Computed values

Task: estimate the DFT-LDA result for Cs2LiBiBr6 (space group P4/mmm) (remark: doubtful: it includes the strain energy of another functional's geometry).
Answer: formation energy -1.56 eV per atom

Task: estimate the r2SCAN+rVV10 result for Mo1 Te4 W1 (space group No. 164) (remark: doubtful: it includes the strain energy of another functional's geometry).
Answer: formation energy -0.19 eV per atom

Task: estimate the DFT-LDA result for C1 Ge1 Pb1 Si1 (space group No. 156) (remark: doubtful: it includes the strain energy of another functional's geometry).
Answer: formation energy 0.78 eV per atom

Task: estimate the DFT-LDA result for CuAsH4 (space group Cmmm).
Answer: formation energy 0.31 eV per atom

Q: What does DFT-LDA give for Bi1 Li2 S4 Sb1 (space group No. 51)?
A: The formation energy is -0.83 eV per atom.

Q: What does DFT (PBE) give for ScMnO3 (space group P63/mmc) (remark: doubtful: it includes the strain energy of another functional's geometry)?
A: The formation energy is -2.64 eV per atom.

Task: estimate the PBE+U result for La2 O7 V2 (space group No. 88).
Answer: formation energy -3.17 eV per atom

Q: What does DFT (PBEsol) give for P3 Re1 Ta1 W1 (space group No. 8)?
A: The formation energy is -0.57 eV per atom.

Task: estimate the PET-OMAD-S (machine-learned potential) result for Ge2 La2 Pt1 Zn1 (space group No. 187).
Answer: formation energy -0.94 eV per atom

Task: estimate the PBE+U result for Cr2 O9 Re2 (space group No. 43).
Answer: formation energy -1.95 eV per atom

Q: What does vdW-DF-cx give for As1 Nb4 P5 Ta2 (space group No. 8) (remark: doubtful: it includes the strain energy of another functional's geometry)?
A: The formation energy is -0.98 eV per atom.

Task: estimate the WC result for Al1 Bi2 O6 Ru1 (space group No. 12) (remark: doubtful: it includes the strain energy of another functional's geometry).
Answer: formation energy -1.45 eV per atom